DFT results

formula & symmetry & system & method & remark & result \\
\hline
clean W(110) & - & reaction BuCCH → C6H9* + H* (by C-H scission; BuCCH = 1-hexyne), 1.13 nm² cell & rev-vdW-DF2//r2SCAN+rVV10 & r2SCAN+rVV10 missed its lab check on barriers & E$_{TS}$ − E$_{IS}$, with the adsorbed state as initial state (IS) 1.13 eV; E$_{TS}$ relative to the separated reactants -3.48 eV \\
4H-silicon carbide & - & $\mathrm{V_{C}}$–$\mathrm{V_{Si}}$, 4H polytype, charge -3, spin 1/2, on the hexagonal site of C and the quasi-cubic site of Si, about Cs symmetry, nucleus: C with 4 Si at 1.87 to 1.90 Å, 4.82 Å from the atom with the most spin, mean of 2 alike & PBEsol on HSE06 geometries & - & carbon-13 contact hyperfine coupling 25.0 MHz; b(¹³C) (where A∥ = a + 2b) 2.80 MHz; local spin population from Voronoi analysis 0.033 electrons \\
amorphous In-Ga-Zn oxide (In:Ga:Zn = 2:1:3) & - & O atom (bonded to 2 In and 2 Zn; 2.78 Å from the defect) at an O vacancy (charge 0; the missing O was bonded to 1 In and 2 Zn; nearest metals In at 1.2 Å, Zn at 2.3 Å, Zn at 2.4 Å, In at 3.0 Å and Zn at 3.1 Å) & r²SCAN & not checked against measurements; a learned potential made the glass; includes a lasting rearrangement of the glass; with the core hole its sign may differ & initial-state O 1s binding energy relative to the average for oxygen in the defect-free film -0.31 eV; defect-induced initial-state shift in the O 1s binding energy of the same atom 0.37 eV \\
Be$_{3}$Nb & R$\bar{3}$m & - & r²SCAN & - & a (hexagonal axes) 4.563 Å; lattice parameter c (hexagonal setting) 20.998 Å \\
CCHCHCC on Ir(211) & - & - & r2SCAN+rVV10//rev-vdW-DF2 & the same calculation in rev-vdW-DF2 missed its lab check & E$_{form}$ using CH$_{4}$ gas and H$_{2}$ gas as references 5.47 eV \\
polar dissociation of gaseous CF$_{3}$CH$_{2}$CF$_{3}$ under electron impact (positive ion: rearranged CF$_{3}$CH$_{2}$⁺, negative ion: CF$_{3}$⁻) & - & parent molecule: 1,1,1,3,3,3-hexafluoropropane & B2GP-PLYP-D3(BJ)//ωB97X-D3(BJ) & not checked against measurements & thermodynamic threshold energy at 0 K 11.39 eV \\
[Ti(C$_{3}$H$_{4}$O$_{3}$)(OH)$_{2}$(H$_{2}$O)$_{2}$] in water & - & distorted octahedral, singlet, ligand bound by 1 alcohol O and 1 carboxyl O; ligand, in any protonation state: L-lactate & ωB97M-V/SMD//B3LYP-D4 with no outer waters & - & intrinsic atomic orbital partial charge on titanium 1.47 e; intrinsic atomic orbital charge on the L-lactate ligand -1.04 e; IAO group charge averaged over the hydroxide ligands -0.38 e; average intrinsic atomic orbital (IAO) charge per coordinated water molecule 0.16 e; highest IAO charge on any H atom 0.440 e \\
silicon & - & $\mathrm{Mn_{i}}$ defect, charge +1, spin 2, about C3v symmetry, nucleus: Mn with 10 Si at 2.40 to 2.78 Å, part of the defect and with the most spin & r2SCAN on HSE06 geometries & not checked against measurements & ⁵⁵Mn quadrupole coupling constant C$_{Q}$ -39.1 MHz \\
cyclo[CH(Si)CHCHCHCH] adsorbed on Si-terminated HfSi(210) (axes b < c < a) & - & - & RPBE//rev-vdW-DF2 & the same calculation in rev-vdW-DF2 missed its lab check & reaction energy to form it from the gases SiH$_{4}$, CH$_{4}$ and H$_{2}$ 6.90 eV \\
gaseous isoprene & - & name: 2-methyl-1,3-butadiene & PBE0-D3(BJ)//ωB97X-D3(BJ) & - & VIE 8.66 eV; adiabatic ionisation energy 8.45 eV \\
AlMe2Cl adsorbed on bare β-Ga2O3(010) & - & coverage 0.73 per nm², intact & HSE06-D3//r2SCAN+rVV10 & not checked against measurements; counts from the monomer, though the vapour can be largely dimers; the surface is metastable, as it has a lower form; at best metastable, as a reacted form is lower in r2SCAN+rVV10 & adsorption energy E$_{ads}$ (negative = exothermic) -3.18 eV \\
amorphous oxide of In and Zn in the atomic ratio 1:3 & - & In atom (bonded to 5 O; 3.70 Å from the defect) at an O vacancy holding one H (charge -1; as H on metal; the missing O was bonded to 1 In and 3 Zn; nearest metals Zn at 1.5 Å, Zn at 2.0 Å, Zn at 2.1 Å, In at 2.1 Å and In at 3.5 Å) & HSE06 on r2SCAN geometries & such values missed their lab check, which had only other elements; a learned potential made the glass; it may ionize in a larger cell; metals trap two of the electrons, and in HSE06 such forms are almost never as stable as charge +1 & quadrupole coupling constant C_Q of ¹¹⁵In -173 MHz \\